Computed values

Within r²SCAN on PBEsol geometries, disorder due to antisite defects in scandium trialuminide [#221] (long-range order parameter 0.90, where 1 is ordered and 0 random) is found to have a g(EF), electronic density of states per atom at the Fermi level of 0.38 states/(eV atom) and an energy per atom relative to the perfect crystal of 0.065 eV/atom.